First-principles data

With r²SCAN+rVV10, we obtain for Ba3TiP3 (Cmce) a mean net atomic charge of Ba from Bader analysis of 1.29 e, a mean net atomic charge of Ti from Bader analysis of 1.42 e and a mean net atomic charge of P from Bader analysis of -1.76 e.

With r²SCAN+U, we obtain for triclinic Fe3Mn3Te2O16 (P1) a mean net atomic charge of Mn from Bader analysis of 1.95 e, a mean net atomic charge of Fe from Bader analysis of 1.94 e, a mean net atomic charge of Te from Bader analysis of 3.41 e and a mean net atomic charge of O from Bader analysis of -1.16 e.

Calculations on Mn3Si (I4/mmm) with r2SCAN meta-GGA yield a mean net atomic charge of Mn from Bader analysis of 0.20 e and a mean net atomic charge of Si from Bader analysis of -0.61 e.

Calculations on tetragonal MnAgI4 (I-4) with r²SCAN+U+rVV10 yield a mean net atomic charge of Ag from Bader analysis of 0.35 e, a mean net atomic charge of Mn from Bader analysis of 1.15 e and a mean net atomic charge of I from Bader analysis of -0.37 e.

Calculations on orthorhombic AlZr5 (Cmmm) with r2SCAN meta-GGA yield a mean net atomic charge of Zr from Bader analysis of 0.25 e and a mean net atomic charge of Al from Bader analysis of -1.27 e.

With r²SCAN+rVV10, we obtain for trigonal Sn2GeBr6 (P-3m1) a mean net atomic charge of Sn from Bader analysis of 1.16 e, a mean net atomic charge of Ge from Bader analysis of 1.02 e and a mean net atomic charge of Br from Bader analysis of -0.56 e.

With r2SCAN meta-GGA, we obtain for tetragonal ZnPdY6 (I4/mmm) a mean net atomic charge of Y from Bader analysis of 0.64 e, a mean net atomic charge of Pd from Bader analysis of -2.19 e and a mean net atomic charge of Zn from Bader analysis of -1.68 e.

Calculations on cubic AuCaBa2O6 (Fm-3m) with r2SCAN meta-GGA yield a mean net atomic charge of Ba from Bader analysis of 1.60 e, a mean net atomic charge of Ca from Bader analysis of 1.56 e, a mean net atomic charge of Au from Bader analysis of 1.80 e and a mean net atomic charge of O from Bader analysis of -1.09 e.

With r2SCAN meta-GGA, we obtain for SrHfS3 (R3c) a mean net atomic charge of Sr from Bader analysis of 1.59 e, a mean net atomic charge of Hf from Bader analysis of 2.27 e and a mean net atomic charge of S from Bader analysis of -1.29 e.

Calculations on Ba3Au2Zn3 (Cmcm) with r2SCAN meta-GGA yield a mean net atomic charge of Ba from Bader analysis of 1.19 e, a mean net atomic charge of Au from Bader analysis of -1.22 e and a mean net atomic charge of Zn from Bader analysis of -0.38 e.

With r2SCAN meta-GGA, we obtain for tetragonal Zn3Pd4La2Ge (P-4m2) a mean net atomic charge of La from Bader analysis of 1.62 e, a mean net atomic charge of Pd from Bader analysis of -0.87 e, a mean net atomic charge of Zn from Bader analysis of 0.14 e and a mean net atomic charge of Ge from Bader analysis of -0.17 e.

With r2SCAN meta-GGA, we obtain for orthorhombic rhodium orthovanadate (Cmmm) a mean net atomic charge of Rh from Bader analysis of 1.62 e, a mean net atomic charge of V from Bader analysis of 2.29 e and a mean net atomic charge of O from Bader analysis of -0.98 e.